crystal; symmetry; case; functional; result
MnIr2Al4; No. 166; -; DFT-r2SCAN; cell volume per atom 15 Å^3/atom
Sc3Te2S2; No. 12; (110) face, 10.7 Å film; r2SCAN+SOC; calculated E_gap 0.0 eV